Simulation summary

At the HSE06 level, Ti-site Sb (Sb_Ti) in Ti3AlC in C2/m, no. 12 (1 in every 21 substituted) shows a substitution energy of 4.1 eV. According to HSE12s, AgCu4 (110) in P4/nmm, no. 129 (d_slab = 7.6 Å) has a density of states within about 0.2 eV of the Fermi level of 0.226 states/eV per atom.